First-principles data

Q: What does TASK give for V_O + N near the interface of a-HfO2 on a-In2O3 (0.0 Å from interface 1 on the amorphous HfO2 side) (remark: one site in one model; the defect moves or rebonds away from this site; includes a wider rearrangement of the stack; its depth differs with its charge; the same calculation in HSE06 missed its lab check)?
A: The trap energy ET − EV for the +5/+4 transition, with respect to the a-In2O3 valence band is 0.71 eV.